1. gallium mononitride (GaN), gallium antisite on the nitrogen site (Ga_N), charge +3, spin 1/2, about Cs symmetry, nucleus: N with 4 Ga at 1.89 to 1.97 Å, 4.21 Å from the atom with the most spin: HSE (remark: this charge is never the stable one) ¹⁴N isotropic hyperfine coupling constant 3.44 MHz, axial part b of the ¹⁴N hyperfine interaction (A∥ = a_iso + 2b) 0.72 MHz, ¹⁴N NQCC 0.56 MHz, asymmetry parameter of the electric-field-gradient (EFG) tensor 0.87, Voronoi atomic spin population ρ 0.014 electrons, local s-channel spin population (PAW-sphere projection) 0.001 electrons